First-principles data

- orthorhombic HgZnCu₄Ge₂Se₆Te₂ in Amm2: PBEsol mixing energy relative to Cu₂HgGeSe₃Te and Cu₂ZnGeSe₃Te in the Amm2 structure 10.20 meV per atom